Computed values

HfZrN2 (hafnium zirconium nitride) [#187] was studied in vdW-DF-C09, where its average DOS within approximately ±0.4 eV of the Fermi level equals 0.271 states/eV per atom. Within PBEsol, As substituting for Si in RuCoSi2 [P4/mmm] (1 in 16) is found to have an average DOS within approximately ±0.4 eV of the Fermi level of 0.465 states/eV per atom. Within optB86b-vdW, α′-Ag3In [Pm-3m] is found to have an average DOS within approximately ±0.4 eV of the Fermi level of 0.316 states/eV per atom. Within rev-vdW-DF2, F substituting for S in NbWS2Se2 [P-6m2] (1 in 8) is found to have an average DOS within approximately ±0.4 eV of the Fermi level of 0.332 states/eV per atom. A neutral antimony antisite on the gallium site (next to 1 N) in Ga2Al2N3Sb [#6] (calculated in a cell of 32 atoms) was studied in PBEsol, where its average DOS within approximately ±0.4 eV of the Fermi level equals 0.112 states/eV per atom. Nb2WMoO8 (niobium tungsten molybdenum oxide) [#47] was studied in PBE, where its average DOS within approximately ±0.4 eV of the Fermi level equals 0.461 states/eV per atom. ScS (scandium sulfide) [#71] (biaxially strained by -0.75% in the (110) plane) was studied in PBE, where its average DOS within approximately ±0.4 eV of the Fermi level equals 0.509 states/eV per atom. Within PBE, intermetallic Fe7Mo6 [#166] is found to have an average DOS within approximately ±0.4 eV of the Fermi level of 1.120 states/eV per atom, a DOS spin polarization near E_F of -5.44 % and a largest local magnetic moment (spin contribution) of 0.984 Bohr magnetons. Within PBE, a substitutional palladium impurity in Pt (1 out of 27) is found to have an average DOS within approximately ±0.4 eV of the Fermi level of 1.549 states/eV per atom. Within PBEsol, Hf4WC5 (hafnium tungsten carbide) [#71] is found to have an average DOS within approximately ±0.4 eV of the Fermi level of 0.259 states/eV per atom. A mercury atom occupying a copper lattice site in CaCuP (calcium copper phosphide) [#194] (1 out of 8) was studied in r2SCAN, where its average DOS within approximately ±0.4 eV of the Fermi level equals 0.272 states/eV per atom. Within AM05, MnFePd3Ni3 [Pmmm] is found to have an average DOS within approximately ±0.4 eV of the Fermi level of 0.793 states/eV per atom, a DOS spin polarization near E_F of -32.96 % and a largest local magnetic moment (spin contribution) of 3.713 Bohr magnetons. Within PBE, intermetallic Li4Pt4ZnGa7 [#71] (close dopant pair) (remark: doubtful) is found to have an average DOS within approximately ±0.4 eV of the Fermi level of 0.247 states/eV per atom. Mo6AlSi [Pm-3] was studied in WC, where its average DOS within approximately ±0.4 eV of the Fermi level equals 0.479 states/eV per atom. Within r²SCAN+rVV10, a phosphorus atom occupying a selenium lattice site (site 4 of 6) in NbWSe3Te [#6] (8.33% P substitution) is found to have an average DOS within approximately ±0.4 eV of the Fermi level of 0.384 states/eV per atom. A germanium atom occupying an aluminum lattice site in intermetallic Li2PdAl [#216] (1 out of 8) was studied in PBE (remark: doubtful), where its average DOS within approximately ±0.4 eV of the Fermi level equals 0.363 states/eV per atom. Within LDA, C54-TiSi2 is found to have an average DOS within approximately ±0.4 eV of the Fermi level of 0.367 states/eV per atom. Within AM05, a hafnium atom occupying a lanthanum lattice site in LaB6 (lanthanum boride) [#221] (1 out of 4) is found to have an average DOS within approximately ±0.4 eV of the Fermi level of 0.143 states/eV per atom. Within r2SCAN, CuRu [P4/mmm] is found to have an average DOS within approximately ±0.4 eV of the Fermi level of 1.198 states/eV per atom. A neutral tantalum vacancy defect in Ta6CN2 [#149] (calculated in a cell of 27 atoms) was studied in rev-vdW-DF2, where its average DOS within approximately ±0.4 eV of the Fermi level equals 0.373 states/eV per atom. intermetallic AuIn2Ag2 [#42] was studied in PBE, where its average DOS within approximately ±0.4 eV of the Fermi level equals 0.280 states/eV per atom. Within LDA, a neutral tin vacancy defect (site 2 of 2) in Si3GeSn2 [#156] (calculated in a cell of 24 atoms) is found to have an average DOS within approximately ±0.4 eV of the Fermi level of 0.284 states/eV per atom. Within PBEsol, intermetallic MgY2 [#155] is found to have an average DOS within approximately ±0.4 eV of the Fermi level of 1.297 states/eV per atom. A neutral cobalt vacancy defect (site 1 of 2) in Co3NiSi8 (cobalt nickel silicide) [#12] (calculated in a cell of 36 atoms) was studied in LDA, where its average DOS within approximately ±0.4 eV of the Fermi level equals 0.249 states/eV per atom. Within r2SCAN, a neutral Si vacancy (next to 3 Mo, 5 Si and 2 W) in WMoSi4 [Cmmm] (48-atom cell) is found to have an average DOS within approximately ±0.4 eV of the Fermi level of 0.242 states/eV per atom. Within LDA, TaNbTe4 (tantalum niobium telluride) [#187] (remark: doubtful) is found to have an average DOS within approximately ±0.4 eV of the Fermi level of 0.780 states/eV per atom. Within PBEsol, a neutral selenium vacancy defect (site 5 of 5) in HfZr4Se10 (hafnium zirconium selenide) [#166] (calculated in a cell of 45 atoms) is found to have an average DOS within approximately ±0.4 eV of the Fermi level of 0.371 states/eV per atom. TaC (tantalum carbide) [#186] was studied in r2SCAN, where its average DOS within approximately ±0.4 eV of the Fermi level equals 0.382 states/eV per atom. Within PBE, a copper atom occupying a nickel lattice site in CrB-type NiB (12.5% Cu substitution) is found to have an average DOS within approximately ±0.4 eV of the Fermi level of 0.361 states/eV per atom. A neutral Nb vacancy in Hf2NbCN2 [P3m1] (24-atom cell) was studied in PBEsol, where its average DOS within approximately ±0.4 eV of the Fermi level equals 0.229 states/eV per atom. A bismuth atom occupying a selenium lattice site in OsSe2 (osmium selenide) [#205] (1 out of 16) was studied in PBEsol (remark: doubtful), where its average DOS within approximately ±0.4 eV of the Fermi level equals 0.265 states/eV per atom. Within AM05, NbWS3Te [#25] is found to have an average DOS within approximately ±0.4 eV of the Fermi level of 0.455 states/eV per atom.